the Cr-Fe compound Cr5Fe (Cmmm, no. 65) was studied in PBEsol, where its formation enthalpy equals 0.06 eV atom⁻¹. Within HSE06, AsKS3 (Immm, no. 71) is found to have a formation enthalpy of -0.51 eV atom⁻¹. Within BLYP, Mg4SSe2Te (Ama2, no. 40) is found to have a formation enthalpy of -1.37 eV atom⁻¹. C8H4As2 (P21/c) was studied in r2SCAN+D4 (remark: doubtful: it includes the strain energy of another functional's geometry), where its formation enthalpy equals 0.37 eV atom⁻¹.